Computed values

Crystal & Space group & Case & Method & Density of states within about 0.4 eV of the Fermi level [states/eV per atom] \\
\hline
VNi₂Si₃ & R3m & As at the Si position (site 2 of 3), 1 in 12 & GAM & 0.549 \\